Calculated properties

Compound	System	Method	Remark	Result
a-SiO2 slab with 4.1 surface OH per nm²	reaction [C2H3O2]* + Mo(NMe2)4 → NMe2* + [C2H3O2]Mo(NMe2)3 (Mo(NMe2)4 = tetrakis(dimethylamido)molybdenum) at a full inhibitor layer of acetic acid (bound by AcOH + OH* → C2H3O2* + H2O; 3.4 per nm²), less one molecule per cell,, surface cell area 1.45 nm², p = 10 Pa	transition-state theory on r2SCAN+rVV10	not checked against measurements; from a constrained structure, not a true saddle; one patch of a glass that a learned potential made; the slab has a lower form; with estimated vibrations	log10(net TOF / s⁻¹) at 150 °C, without competing reactions -6.1; log10(net TOF / s⁻¹) at 250 °C, without competing reactions -5.9; log10(net TOF / s⁻¹) at 350 °C, without competing reactions -5.7
a-Si3N4 with 4.3 NH2/nm² and 4.3 NH/nm²	reaction RuCpEt(CO)2 → Ru(C5H5)Et(CO)* + CO (RuCpEt(CO)2 = dicarbonyl(cyclopentadienyl)(ethyl)ruthenium), surface cell area 1.16 nm², p = 10 Pa	transition-state theory on HSE06-D3(BJ)//r2SCAN+rVV10	r2SCAN+rVV10 missed its lab check on sticking probabilities; an approximate top, which may be no true saddle; its edge-sharing tetrahedra may be unusually reactive; one patch of a glass that a learned potential made; the slab has a lower form; with estimated vibrations	log10(net TOF / s⁻¹) at 150 °C, without competing reactions -16.9; log10(net TOF / s⁻¹) at 250 °C, without competing reactions -13.8; log10(net TOF / s⁻¹) at 350 °C, without competing reactions -11.6; log10(net TOF / s⁻¹) at 450 °C, without competing reactions -10.1